Within HSE, the V$_{P}^{0}$ defect (site 1 of 3) in Ga$_6$N$_2$P$_3$As (space group P3m1, trigonal) (36 atoms per supercell, pure elements as reference) (remark: doubtful: it includes the strain energy of another functional's geometry) is found to have a formation energy of 3.09 eV.
Within r²SCAN, the (010) TiIr$_2$ surface (space group Cmmm, orthorhombic) (film thickness 11.8 Å) is found to have a surface energy of 3.13 J m-2.
Ca$_2$Ag (space group P-62m, hexagonal) was studied in HSE, where its computed band gap equals 0.00 eV.
Within r²SCAN, the (100) La$_2$Sb surface (space group Pnma, orthorhombic) (film thickness 10.3 Å) is found to have a work function Φ of 2.48 eV.